Simulation summary

formula  space group  system  functional  remark  result
Mo in place of one N atom 0.8 Å below the N-terminated ε-TaN(10-11) surface  -  Mo relaxes off the site  r²SCAN+rVV10 on rescaled rev-vdW-DF2 geometries  the same calculation in rev-vdW-DF2 missed its lab check on pure metals  substitution energy (Mo taken from solid Mo, N returned to gaseous NH3 minus 3/2 H2) 3.01 eV
the reaction HCOOH* → HCOO* + H* on Mo(110) precovered with 1.8 CH2CHCHCH2 per nm²  -  1.12 nm² cell  RPBE//rev-vdW-DF2  the layer has a lower arrangement that the search missed; any barrier to entering the layer is left out  energy of the transition state relative to the gas-phase reactant 0.01 eV
ferroelectric NbLiO3  -  substitutional vanadium on the Nb site  DD-RSH-CAM  less sure for a partly filled d or f shell; this method missed its lab check  transition level above valence band (0/-1) 3.22 eV; transition level below conduction band (0/-1) 2.98 eV; transition level above valence band (-1/-2) 3.59 eV; transition level below conduction band (-1/-2) 2.61 eV; transition level above valence band (-2/-3) 5.40 eV; transition level below conduction band (-2/-3) 0.79 eV
rhombohedral Sb2Te3  R-3m  interstitial Au, with the pure elements as reservoirs  rev-vdW-DF2 with HSE06 band edges  an unsure finite-size correction; a lower state may be missing; not checked against measurements  formation energy with Fermi level in mid gap 1.00 eV; most stable charge with Fermi level in mid gap 1 e
beta-Ga2O3  C2/m  Be on Ga's site next to Si on Ga's site, charge 0, on the Ga site with 4 O at 1.84 to 1.87 Å, atom: O with 1 Si at 1.64 Å, 1 Be at 1.78 Å and 1 Ga at 2.02 Å, 1.6 Å from the defect  PBEsol ΔSCF on r²SCAN geometries  such values missed their lab check  core-level O 1s binding-energy shift (relative to the same site in the perfect crystal) 0.26 eV; core-level O 1s binding-energy shift (relative to the mean over O's sites in the perfect crystal) 0.37 eV
gaseous InH(OMe)  -  name: hydrido(methoxo)indium  G0W0@ωB97X-D3(BJ)//ωB97X-D3(BJ)  not checked against measurements  binding energy of occupied level 7 (counted from the highest, with levels of like energy grouped) 15.0 eV; binding energy of occupied level 8 (counted from the highest, with levels of like energy grouped) 15.4 eV; binding energy of occupied level 9 (counted from the highest, with levels of like energy grouped) 21.4 eV; binding energy of occupied level 10 (counted from the highest, with levels of like energy grouped) 24.7 eV; binding energy of occupied level 11 (counted from the highest, with levels of like energy grouped) 24.9 eV; binding energy of occupied level 12 (counted from the highest, with levels of like energy grouped) 29.6 eV
exchange reaction TaF5(g) + GeH4(g) → TaHF4(g) + GeH3F(g)  -  -  CCSD(T)//ωB97X-D3(BJ)  not checked against measurements  reaction enthalpy at 298 K 121.4 kJ/mol
an extra Mo atom in amorphous La2Si2O7  -  charge +4, Fermi level at mid-gap, mean over cells' lowest sites  DD-PBE0 on r²SCAN geometries  not checked against measurements; a learned potential made the glass  solution energy (against a free Mo atom) -5.94 eV
4H-SiC  P6_3mc  nearest-neighbor P(Si)–Mg(Si) pair, 4H polytype, 0 charge state, C1 symmetry  DFT (r2SCAN)  -  bond length P-C (the shortest at the defect) 1.739 Å; net spin moment 1 μB
low quartz (SiO2)  -  nearest-neighbor Na(i)–Sn(Si) pair, lowest-energy configuration for each charge state  DD-r²SCAN  the supercell may bias an open shell's anisotropy; depends on the cell's size; not checked against measurements  lowest principal value of the elastic dipole (positive if it expands the crystal) (charge 0) 2.3 eV; middle principal value of the elastic dipole (positive if it expands the crystal) (charge 0) 5.0 eV; highest principal value of the elastic dipole (positive if it expands the crystal) (charge 0) 22.0 eV
clean niobium (110) surface  -  reaction Ti(NMe2)4 → Ti(NMe2)3* + NMe2* (dissociative adsorption), 1.23 nm² supercell  r²SCAN+rVV10  not checked against measurements  reaction energy (from the separated reactants to the product) -2.67 eV; reaction energy (from the separated reactants to the product, at the best site found) -3.37 eV
O at the Σ9 (114)[1-10] symmetric tilt grain boundary in bcc W  -  1.17 solutes per nm² of boundary  DFT (r2SCAN)  this method missed its lab check  segregation energy from its most stable site in bulk W (negative if bound) (most stable site) -3.14 eV